| compound | symmetry | system | method | remark | ²⁹Si principal hyperfine coupling constant (smallest in magnitude) [MHz] | middle principal silicon-29 HFC value by magnitude [MHz] | largest-magnitude principal value of the ²⁹Si hyperfine tensor [MHz] |
|---|---|---|---|---|---|---|---|
| beta-silicon nitride | - | C_Si-C_Si associate, charge +1, spin 1/2, about Cs symmetry, nucleus: Si with 4 N at 1.72 to 1.76 Å, 3.11 Å from the atom with the most spin, mean of 2 alike | HSE06 | the isotropic part lacks core polarization | 1.75 | 3.50 | 3.54 |
| silicon-I | - | V_Si-V_Si associate, charge +1, spin 1/2, about C2h symmetry, nucleus: Si with 4 Si at 2.36 Å, 5.88 Å from the atom with the most spin, mean of 2 alike | HSE06 | the ground state is unsure; not the lowest state that a search found; the isotropic part lacks core polarization | -8.90 | -9.70 | -12.1 |
| 3C-SiC | F-43m | interstitial N, 3C polytype, charge +2, spin 1/2, about C2v symmetry, nucleus: Si with 4 C at 1.86 to 1.89 Å, 5.3 Å from the atom with the most spin, mean of 4 alike | HSE06 | the isotropic part lacks core polarization | -4.59 | -4.73 | -7.69 |